| compound | symmetry | functional | total magnetic moment per atom [μB per atom] |
|---|---|---|---|
| MnGeF₆ | Fm3̄m | r2SCAN+U+rVV10 | 0.00 |